Simulation summary

With r²SCAN, we obtain for aluminum [#229] an average Bader charge of Al of 0.00 e.
With r²SCAN, we obtain for Cu2MgCr4S8 [R-3m] an average Bader charge of Cu of 0.49 e, an average Bader charge of Mg of 1.70 e, an average Bader charge of Cr of 1.41 e and an average Bader charge of S of -1.04 e.
With r²SCAN, we obtain for Pt3BaP3 [#223] an average Bader charge of Ba of 1.42 e, an average Bader charge of Pt of -0.53 e and an average Bader charge of P of 0.06 e.
With r2SCAN+rVV10, we obtain for C9H13N5O3 [#2] an average Bader charge of C of 0.89 e, an average Bader charge of H of 0.18 e, an average Bader charge of O of -1.25 e and an average Bader charge of N of -1.31 e.
Calculations on HgAg2F6 [#2] with r2SCAN+rVV10 yield an average Bader charge of Ag of 1.27 e, an average Bader charge of Hg of 1.36 e and an average Bader charge of F of -0.65 e.
Calculations on Pb2BaO2Te [#11] with r2SCAN+rVV10 yield an average Bader charge of Ba of 1.52 e, an average Bader charge of Pb of 1.02 e, an average Bader charge of O of -1.28 e and an average Bader charge of Te of -1.00 e.
Calculations on W5Nb3 [#229] with r²SCAN yield an average Bader charge of Nb of 0.74 e and an average Bader charge of W of -0.44 e.
Calculations on C15H21BrO2 [#4] with r2SCAN+rVV10 yield an average Bader charge of C of 0.06 e, an average Bader charge of H of 0.07 e, an average Bader charge of O of -1.17 e and an average Bader charge of Br of -0.10 e.
Calculations on BeTlKCl4 [#11] with r2SCAN+rVV10 yield an average Bader charge of K of 0.86 e, an average Bader charge of Tl of 0.79 e, an average Bader charge of Be of 1.72 e and an average Bader charge of Cl of -0.84 e.
With r²SCAN, we obtain for Mg3SrGe2 [#12] an average Bader charge of Sr of 1.37 e, an average Bader charge of Mg of 1.43 e and an average Bader charge of Ge of -2.83 e.
Calculations on Ni2IrPd [Pmmm] with r²SCAN yield an average Bader charge of Ni of 0.30 e, an average Bader charge of Ir of -0.35 e and an average Bader charge of Pd of -0.24 e.
Calculations on BaSb2F12 [P-1] with r2SCAN+rVV10 yield an average Bader charge of Ba of 1.79 e, an average Bader charge of Sb of 3.39 e and an average Bader charge of F of -0.72 e.
With r2SCAN+U, we obtain for Co2Ti3WP6O24 [#146] an average Bader charge of Co of 1.47 e, an average Bader charge of Ti of 2.39 e, an average Bader charge of W of 2.23 e, an average Bader charge of P of 3.91 e and an average Bader charge of O of -1.49 e.
Calculations on Mg2MoNi9 [R3m] with r²SCAN yield an average Bader charge of Mg of 1.60 e, an average Bader charge of Mo of 0.71 e and an average Bader charge of Ni of -0.43 e.
Calculations on Ce5C2Cl9 [P-1] with r2SCAN+U yield an average Bader charge of Ce of 1.90 e, an average Bader charge of C of -1.32 e and an average Bader charge of Cl of -0.76 e.
Calculations on ZnY2Si2 [#12] with r²SCAN yield an average Bader charge of Y of 1.58 e, an average Bader charge of Zn of -0.65 e and an average Bader charge of Si of -1.26 e.
With r²SCAN, we obtain for neptunium dodecaboride [#225] an average Bader charge of Np of 1.76 e and an average Bader charge of B of -0.15 e.
Calculations on Zn3AuNa2 [#166] with r²SCAN yield an average Bader charge of Na of 0.79 e, an average Bader charge of Au of -1.10 e and an average Bader charge of Zn of -0.16 e.
Calculations on Y3PdAg2 [P4/mmm] with r²SCAN yield an average Bader charge of Y of 1.61 e, an average Bader charge of Pd of -1.79 e and an average Bader charge of Ag of -1.52 e.
Calculations on Al2ZnAu2 [#59] with r²SCAN yield an average Bader charge of Au of -2.09 e, an average Bader charge of Zn of 0.48 e and an average Bader charge of Al of 1.85 e.
With r2SCAN+U+rVV10, we obtain for InVF3 [C2/m] an average Bader charge of In of 0.86 e, an average Bader charge of V of 1.61 e and an average Bader charge of F of -0.82 e.
Calculations on Pd13P2 [#2] with r²SCAN yield an average Bader charge of Pd of -0.06 e and an average Bader charge of P of 0.36 e.
With r²SCAN, we obtain for Zn12CuTi3 [#123] an average Bader charge of Ti of 1.24 e, an average Bader charge of Cu of -0.21 e and an average Bader charge of Zn of -0.29 e.
Calculations on zirconium nickel tin half-Heusler with r²SCAN yield an average Bader charge of Zr of 1.56 e, an average Bader charge of Ni of -1.14 e and an average Bader charge of Sn of -0.42 e.
With r²SCAN, we obtain for FeNiPd [C2/m] an average Bader charge of Fe of 0.57 e, an average Bader charge of Ni of -0.08 e and an average Bader charge of Pd of -0.49 e.
With r2SCAN+U, we obtain for V2AlScO6 [#1] an average Bader charge of Sc of 2.08 e, an average Bader charge of Al of 2.59 e, an average Bader charge of V of 1.94 e and an average Bader charge of O of -1.42 e.
Calculations on C14H24AuKN2O6S2 [#2] with r2SCAN+rVV10 yield an average Bader charge of K of 0.89 e, an average Bader charge of Au of 0.12 e, an average Bader charge of C of 0.52 e, an average Bader charge of O of -1.13 e, an average Bader charge of N of -1.32 e and an average Bader charge of H of 0.03 e.
Calculations on InPt4Y2Ge3 [#115] with r²SCAN yield an average Bader charge of Y of 1.84 e, an average Bader charge of Pt of -1.21 e, an average Bader charge of In of 0.62 e and an average Bader charge of Ge of 0.18 e.
Calculations on Y3GeSe2 [#71] with r²SCAN yield an average Bader charge of Y of 1.75 e, an average Bader charge of Ge of -2.16 e and an average Bader charge of Se of -1.54 e.
Calculations on K2ClF6H [#2] with r²SCAN yield an average Bader charge of K of 0.91 e, an average Bader charge of H of 0.73 e, an average Bader charge of Cl of 1.19 e and an average Bader charge of F of -0.62 e.
With r2SCAN+rVV10, we obtain for CuTaTe3 [Pnma] an average Bader charge of Cu of 0.10 e, an average Bader charge of Ta of 1.42 e and an average Bader charge of Te of -0.51 e.
With r²SCAN, we obtain for calcium metagermanate [#15] an average Bader charge of Ca of 1.62 e, an average Bader charge of Ge of 2.44 e and an average Bader charge of O of -1.36 e.